Simulation summary

| formula | system | method | remark | formation energy at the most stable site (charge -1, as a hydroxyl beside two trapped electrons) [eV] |
|---|---|---|---|---|
| H interstitial in amorphous InGaZnO4 (cooling rate 270 K/ps) | structure 6, 168 atoms per cell, E_F = E_C, μ = ½E(H2) | HSE06 | a learned potential made the glass; not checked against measurements; includes a lasting rearrangement of the glass | -0.41 |